DFT results

compound; symmetry; functional; mean separation ⟨d⟩ between selenium and its 2 closest neighbors [Å]
InGaAl2Se6; Pm; GGA-PBEsol; 2.449